Computed values

We ran DFT-PBE on MgCdZn4O6 (#10) and found that its effective mass of electrons is 0.19 m_0. When PbHf3Se8 (#65) (+1.5% uniaxial deformation along [010]) is calculated with DFT-PBEsol, the D(E) averaged from about 0.4 eV below to about 0.4 eV above EF is 0.434 states/eV per atom, the total energy per atom referenced to zero strain is 1.815 meV atom⁻¹ and the tension-positive uniaxial stress is 1.461 GPa. We ran DFT-PBE on Sr3ZrMoO7 (#107) (with the lattice vectors of Sr3TiMoO7) and found that its D(E) averaged from about 0.4 eV below to about 0.4 eV above EF is 0.221 states/eV per atom. When Co3Ir (#25) is calculated with DFT-r2SCAN, the magnetic moment per atom is 1.58 μB/atom. We ran DFT-PBE on Sr2TiSnO6 (#87) (under biaxial strain of +2.4% in the (001) plane) and found that its a is 5.785 Å, its lattice parameter c is 7.979 Å, its theoretical density is 5.444 g/cc, its ⟨dNN⟩ is 2.129 Å, its shortest Sn nearest-neighbour distance is 2.046 Å and its longest Sn–neighbour distance in the first coordination sphere is 2.108 Å. When CdZn3O4 (#8) is calculated with MACE-MPA-0 (machine-learned potential), the ΔHf is -1.44 eV/atom. We ran DFT-r2SCAN on TiNi6Al (#123) and found that its D(E) averaged from about 0.2 eV below to about 0.2 eV above EF is 0.645 states/eV per atom. We ran PBE+D3(BJ) on 2H-WSSe and found that its average volume per atom is 18.5 Å^3/atom. When thortveitite-type In2Si2O7 (under biaxial strain of -3% in the (100) plane) is calculated with DFT (LDA) (remark: doubtful), the hole eff. mass (directional harmonic avg.) is 2.717 m_0. We ran PET-OMat-S (machine-learned potential) on C15 YAl2 and found that its polycrystalline shear modulus in the Voigt-Reuss-Hill approximation is 61.52 GPa, its aggregate Young's modulus Y (VRH) is 145.0 GPa, its C11 is 163.8 GPa, its C12 is 30.89 GPa and its C44 is 58.43 GPa. In experiments on it, the C11 is 171 GPa. When Mn3CoNi4 (Cmmm) is calculated with DFT-PBE (remark: doubtful), the magnetic moment per atom is 1.84 μB/atom. When Ta3VO10 (#6) (ε_biax = +1.5% in the (100) plane, all other strains zero) is calculated with r2SCANh, the theoretical smallest direct gap is 2.631 eV. When a sheet of Sn2SiGeSe8 is calculated with r2SCAN+rVV10, the theoretical Eg is 0.33 eV. We ran rSCAN on Sc3InGa2N6 (C2) (remark: doubtful: it includes the strain energy of another functional's geometry) and found that its ΔHf is -1.09 eV/atom. When MgTiO3 (#12) (ε_biax = +4.5% in the (001) plane, all other strains zero) is calculated with DFT-PBEsol, the theoretical smallest direct gap is 2.889 eV. In experiments on unstrained MgTiO3 (geikielite, R-3), the band gap is 3.7 eV. When TiSn2S3Se3 (#8) is calculated with r2SCAN+rVV10, the theoretical smallest direct gap is 0.705 eV.